compound	case	method	remark	result
Si(100)-2×1 fully covered by H–Si–Si–NH2 dimers with the same orientation along the row	reaction [C4H9S]* + Ru(tmm)(CO)3 → [C4H9S]Ru(tmm)(CO)2* + CO (Ru(tmm)(CO)3 = tricarbonyl(trimethylenemethane)ruthenium) at a full inhibitor layer of butanethiol (bound by BuSH + NH2* → C4H9S* + NH3; 3.4 per nm²), less one molecule per cell,, 10 Pa gas pressure, 1.18 nm² cell	transition-state theory on rev-vdW-DF2//r²SCAN+rVV10	not checked against measurements; an unconfirmed saddle; the separated products may be too high; with estimated vibrations	common logarithm of the net per-site reaction rate in s⁻¹ at 150 °C, competition from other reactions ignored -16.4; common logarithm of the net per-site reaction rate in s⁻¹ at 250 °C, competition from other reactions ignored -13.3; common logarithm of the net per-site reaction rate in s⁻¹ at 350 °C, competition from other reactions ignored -11.1
bare TiN(100)	reaction C3H7O* + H2 → iPrOH + H* at a full inhibitor layer of isopropanol (bound by iPrOH → C3H7O* + ½ H2; 5.0 per nm²), 1.78 nm² cell, gas at 10 Pa	transition-state theory on rev-vdW-DF2//r²SCAN+rVV10	r2SCAN+rVV10 missed its lab check on layers' densities and losses; the reference surface relaxed to a lower form	Arrhenius activation energy for product desorption into the gas phase at 250 °C 0.79 eV; base-10 logarithm of the product desorption rate constant in s⁻¹ at 250 °C 10.9; log10 of the reaction probability at 250 °C -12.0
a-Si3N4 slab terminated by NH2 (4.3 nm⁻²) and NH (4.3 nm⁻²)	reaction N-H* + Ru(EtCp)(dmpd) → N-Ru(dmpd)* + EtCpH (Ru(EtCp)(dmpd) = (2,4-dimethylpentadienyl)(ethylcyclopentadienyl)ruthenium) at a full inhibitor layer of acetic acid (bound by AcOH + NH2* → C2H3O2* + NH3; 4.3 per nm²), 10 Pa gas pressure, 1.16 nm² cell	transition-state theory on rev-vdW-DF2//r²SCAN+rVV10	not checked against measurements; a spectator ligand has slipped on or left its metal; its edge-sharing tetrahedra may be unusually reactive; one patch of a glass that a learned potential made; the slab has a lower form; with estimated vibrations	common logarithm of the net per-site reaction rate in s⁻¹ at 150 °C, competition from other reactions ignored -34.7; common logarithm of the net per-site reaction rate in s⁻¹ at 250 °C, competition from other reactions ignored -28.4; common logarithm of the net per-site reaction rate in s⁻¹ at 350 °C, competition from other reactions ignored -24.2
α-cristobalite SiO2(101) surface with a single-silanol density of 4.9 nm⁻²	reaction O-H* + Hf(MeCp)2Me(OMe) → O-Hf(MeCp)2Me* + MeOH (Hf(MeCp)2Me(OMe) = methoxo(methyl)bis(methylcyclopentadienyl)hafnium), 10 Pa gas pressure, 1.63 nm² cell	transition-state theory on ωB97M-V//r²SCAN+rVV10	r2SCAN+rVV10 missed its lab check on sticking probabilities	Arrhenius Ea of the reaction from the adsorbed state at 250 °C 0.32 eV; log10 of the forward rate constant from the adsorbed state (s⁻¹) at 250 °C 7.7; log10 of the backward rate constant (s⁻¹) at 250 °C 3.6; log10 of the reaction probability at 250 °C -1.4